formula  space group  case  functional  remark  net magnetic moment [μB per atom]  experimental value
MnCoPt2Ni2(001) surface  P2/m  19.0 Å thick film  r2SCAN meta-GGA  -  1.34  -
NpFe2Si2(100) surface  I4/mmm  3.9 Å thick film  N12  -  0.17  -
Fe4Ni  R-3m  -  DFT (PBEsol)  doubtful  0.44  Fe0.8Ni0.2 (alloy): saturation moment per atom 2.22 μB
Fe5CoPt4  Pmmm  -  OFR2  -  1.73  -
VCrPt6  P4/mmm  -  DFT-LDA  -  0.48  -
Fe2Hf3Si4(010) surface  C2/m  5.8 Å thick film  DFT (PBEsol)  -  0.24  -
NiCu5(11-20) surface  P-3m1  6.3 Å thick film  r2SCAN meta-GGA  -  0.10  -
MoFePtNi  -  (100)-oriented film, ~7 Å thick  optPBE-vdW  -  0.45  -